Calculated properties

Si0.5Ge0.5(100)-(2×1), with one H on each dimer atom, C atom (in C2H6N; bonded to 3 H and N; one of 2 alike) of reacted Sn(NMe2)4 (split into C6H18N3Sn (on Ge) and C2H6N (on Si)), coverage 0.82 per nm² | r²SCAN ΔSCF on r²SCAN+rVV10 geometries (remark: its lab check passed, but had no case like this; one random arrangement of the alloy; other products may be lower) | C 1s BE (vs. E_vac of the adsorbate-free surface, one-point calibration to experiment) 289.80 eV
Ru(0001)-p(2×2)-O (θ = 1/4, hcp sites), C atom (bonded to 3 H and B; C-B 1.64 Å) of intact adsorbed BMe3, coverage 0.99 per nm² | PBEsol ΔSCF on r²SCAN+rVV10 geometries (remark: its lab check passed, but had no case like this) | C 1s core-level binding energy (CLBE, Fermi-level reference, aligned to one measured peak) 282.69 eV
clean Cu(111) surface, C atom (bonded to 2 H, O and C; one of 2 alike) of intact adsorbed ethylene glycol, coverage 1.14 per nm² | PBEsol ΔSCF on r²SCAN+rVV10 geometries | C 1s core-level binding energy (CLBE, Fermi-level reference, aligned to one measured peak) 286.04 eV
β-Si3N4(0001) slab terminated by 6.0 NH2 and 6.0 NH per square nanometer of surface, C atom (bonded to 3 H and Al) of intact adsorbed AlMeCl2, coverage 0.67 per nm² | HSE06 ΔSCF on r²SCAN+rVV10 geometries (remark: its lab check passed, but had no case like this) | C 1s BE (vs. E_vac of the adsorbate-free surface, one-point calibration to experiment) 287.45 eV
hydroxyl-covered monoclinic HfO2(-111) with OH densities of 2.3 nm⁻² (terminal) and 2.3 nm⁻² (bridging), C atom (bonded to 3 H and Si; one of 3 alike) of intact adsorbed SiHMe3, coverage 0.76 per nm² | PBEsol ΔSCF on r²SCAN+rVV10 geometries (remark: its lab check passed, but had no case like this) | C 1s BE (vs. E_vac of the adsorbate-free surface, one-point calibration to experiment) 289.60 eV
hydroxylated α-Al2O3(0001) termination with 15.3 μ-OH/nm², C atom (bonded to 3 H and Al; one of 2 alike) of intact adsorbed AlHMe2, coverage 0.73 per nm² | PBEsol ΔSCF on r²SCAN+rVV10 geometries (remark: its lab check passed, but had no case like this) | C 1s BE (vs. E_vac of the adsorbate-free surface, one-point calibration to experiment) 287.71 eV
bare (110) face of RuAl, C atom (in CO; bonded to O, and to 2 Ru of the surface) of reacted tricarbonyl(2,3-dimethylbutadiene)ruthenium (split into C8H10O2Ru (on Al and Ru) and CO (on Ru)), coverage 1.00 per nm² | r²SCAN ΔSCF on r²SCAN+rVV10 geometries (remark: its lab check passed, but had no case like this; other products may be lower) | C 1s core-level binding energy (CLBE, Fermi-level reference, aligned to one measured peak) 285.43 eV
O(2×1)/Mo(110) with threefold-hollow adsorption at θ_O = 0.5, C atom (bonded to H and 2 C; one of 5 alike) of intact adsorbed benzaldehyde, coverage 0.89 per nm² | r²SCAN ΔSCF on r²SCAN+rVV10 geometries (remark: its lab check passed, but had no case like this) | C 1s core-level binding energy (CLBE, Fermi-level reference, aligned to one measured peak) 283.90 eV